{"compound": "interstitial H near the SiO2/Si0.75Ge0.25(001) interface, with the Si0.75Ge0.25 strained to Si", "system": "distance to interface 2 = 2.0 Å, in a-SiO2, CN(O) = 1 at q = +1, CN(H) = 1 at q = -1", "method": "TASK", "remark": "one site in one model; a metastable level in HSE06; the defect moves or rebonds away from this site; its depth differs with its charge; the same calculation in HSE06 missed its lab check", "transition level above valence band of Si0.75Ge0.25 (0/-1) [eV]": 0.37}